DFT results

We ran HSE06 on Li5CuS3 (space group I-4m2) and found that its formation energy is -1.27 eV per atom.
When hexagonal LiTi2CO2 (space group P63/mmc, No. 194) is calculated with r²SCAN, the formation energy is -2.25 eV per atom.
We ran r²SCAN+rVV10 on tetragonal CsKSi2 (space group I41/acd, No. 142) and found that its formation energy is -0.14 eV per atom.
When orthorhombic YScS3 (space group Fddd, No. 70) is calculated with r²SCAN, the formation energy is -2.27 eV per atom.
Measurements on TiO2 (phase not stated) find a formation enthalpy of -939.7 kJ/mol (298.15 K). We ran r²SCAN+rVV10 on cubic TiO2 (space group Pm-3m, No. 221) and found that its formation energy is -3.28 eV per atom.
We ran r²SCAN on tetragonal Ir10Cu2Au18Be10Al5 (space group I4/m, No. 87) and found that its formation energy is -0.43 eV per atom.
We ran r²SCAN on K2NaCu32Ag6 (space group P-3m1) and found that its formation energy is 0.06 eV per atom.
We ran r²SCAN on tetragonal AgPN2 (space group I-42d, No. 122) and found that its formation energy is -0.17 eV per atom.
When rhombohedral MgMo6Cl14 (space group R-3, No. 148) is calculated with r²SCAN+rVV10, the formation energy is -1.35 eV per atom.
When trigonal MgCd3Sb8Si2Br16 (space group P-3m1, No. 164) is calculated with r²SCAN+rVV10, the formation energy is -0.75 eV per atom.
We ran r²SCAN+rVV10 on Na2TaNbTe4 (space group P-6m2) and found that its formation energy is -0.70 eV per atom.
When rhombohedral Sm2BiSb (space group R-3m, No. 166) is calculated with r²SCAN, the formation energy is -1.31 eV per atom.